Computed values

According to DFT (r2SCAN), F solute at the Σ5(310)[001] STGB in fcc Au (substituting for Au 2.4 Å from the boundary plane, one solute atom per 0.54 nm²) (remark: this method missed its lab check; the solute relaxes over 1 Å off that site) has an E<sub>seg</sub> relative to a substitutional site in bulk Au (negative if bound) of -0.21 eV.